Computed values

formula	symmetry	case	method	E$_{vac}$ − E$_F$ [eV]
V$_6$CoNi	Pm$\bar{3}$	(111) surface plane, no spin	r2SCAN	3.89
Sc$_2$NiSi	Fm$\bar{3}$m	(331) surface plane, no spin	r²SCAN+rVV10	3.26
Ta$_3$Re	Fm$\bar{3}$m	(111) surface plane	r2SCAN	3.81
ZrMnSi	Pnma	(013) surface plane	r2SCAN	3.97
Ti$_2$Si	I4/mcm	(101) surface plane	r2SCAN	3.57
La$_2$Pd$_4$Al$_3$	Cmce	(150) surface plane	r2SCAN	3.28
ZrPdAs	Pmmn	(031) surface plane	r2SCAN	4.27
SmIr3B2	P6/mmm	(20-21) surface	r2SCAN	4.11
Au$_2$Sb$_3$	P6$_3$/mmc	(0001) surface plane	r²SCAN+D4	4.43
Ti$_3$Nb$_2$Ge$_3$	P6$_3$/mcm	(10$\bar{1}$2) surface plane	r2SCAN	4.25
BaNi$_3$Si$_2$	C2/m	(001) surface plane, no spin	r2SCAN	1.68
Sc3Se2S2	C2/m	(001) surface	PBEsol	4.43